free-standing (101) slab of polar orthorhombic (Pca21) HfO2 with 12 cation layers, spontaneous polarization along c, positive termination gains 1 F⁻ and negative termination has 1 O swapped for F, both per 36 Å² / PBEsol on r²SCAN+rVV10 geometries (remark: not checked against measurements) / surface energy γ (mean of both faces, relative to the crystal and free HF and H2O at 0 K) 1.07 J/m2 / energy above the monoclinic bulk (space group P21/c), with HF and H2O referenced to the free molecules at 0 K 262.1 meV per cation / bulk energy difference ΔE, parent phase minus monoclinic (P21/c) phase 60.0 meV per cation / energy change ΔE on adding charges to the faces of the bare film by uptake of HF and loss of H2O (per pair, negative when favoured) -4.735 eV / difference in vacuum energy level, positively poled face minus negatively poled face -0.41 eV
a free-standing (001) film of 8 cation layers cut from polar orthorhombic (Pca21) ZrO2, polar axis c, with 1 × (F⁻ added on the positive face and O replaced by F on the negative face) per 27 Å² cell / PBEsol on r²SCAN+rVV10 geometries (remark: not checked against measurements) / surface energy γ (mean of both faces, relative to the crystal and free HF and H2O at 0 K) 0.97 J/m2 / energy above the monoclinic bulk (space group P21/c), with HF and H2O referenced to the free molecules at 0 K 253.8 meV per cation / bulk energy difference ΔE, parent phase minus monoclinic (P21/c) phase 52.3 meV per cation / difference in vacuum energy level, positively poled face minus negatively poled face -0.90 eV
T-phase (P42/nmc) Hf0.5Zr0.5O2 (101) film with 5 layers of metal ions and vacuum on both sides, uncapped, strained -3% along both in-plane axes, Hf and Zr each occupying every other cation plane, face indexed on a 3.6 × 3.6 × 5.2 Å lattice / PBEsol on r²SCAN+rVV10 geometries (remark: not checked against measurements) / surface energy γ (mean of both faces, relative to the equally strained crystal) 1.12 J/m2 / E − E_bulk(monoclinic P21/c, unstrained) 405.1 meV per cation / energy of the corresponding bulk at the same strain with respect to unstrained monoclinic (P21/c) bulk 109.7 meV per cation / difference in vacuum energy level, positively poled face minus negatively poled face -0.52 eV